At the rev-vdW-DF2 level, the reaction CHCHCCH* → CHCCHC* + H* on Cu(111) (remark: this method missed its lab check) shows an activation barrier from the adsorbed reactant of 1.67 eV.
According to r²SCAN+rVV10//rev-vdW-DF2, the reaction CH3C(CH2)(CH3)NH2* → CH3C(CH2)CH3* + NH2* on N/Ti-terminated TiN(100) (remark: the same calculation in rev-vdW-DF2 missed its lab check) has an activation barrier from the adsorbed reactant of 0.94 eV.
At the r²SCAN+rVV10//rev-vdW-DF2 level, CH4(ad) → CH3(ad) + H(ad) on β-Mo2N(001) (Mo/N-terminated) (remark: the same calculation in rev-vdW-DF2 missed its lab check) shows an activation barrier from the adsorbed reactant of 0.81 eV and an energy of the transition state relative to the gas-phase reactant of 0.51 eV.
According to RPBE//rev-vdW-DF2, the surface reaction HCO_ads → CH_ads + O_ads on single-crystal W(110) has an activation barrier from the adsorbed reactant of 0.18 eV.
At the r²SCAN+rVV10//rev-vdW-DF2 level, the reaction AlCl2* → AlCl* + Cl* on Ir(111) (remark: the same calculation in rev-vdW-DF2 missed its lab check) shows an activation barrier from the adsorbed reactant of 0.38 eV.
At the r²SCAN+rVV10//rev-vdW-DF2 level, CH3OH(a) → CH3(a) + OH(a) on the (110) face of CsCl-prototype RuSi terminated by both Ru and Si (remark: the same calculation in rev-vdW-DF2 missed its lab check) shows an activation barrier from the adsorbed reactant of 1.52 eV and an energy of the transition state relative to the gas-phase reactant of 0.81 eV.
According to RPBE//rev-vdW-DF2, the surface reaction CH2NC(CH3)NC_ads → CHNC(CH3)NC_ads + H_ads on single-crystal Rh(111) has an activation barrier from the adsorbed reactant of 0.47 eV.
At the optB88-vdW//rev-vdW-DF2 level, the surface reaction CH2OH_ads → CHOH_ads + H_ads on single-crystal Mo(321) (remark: the same calculation in rev-vdW-DF2 missed its lab check) shows an activation barrier from the adsorbed reactant of 0.81 eV.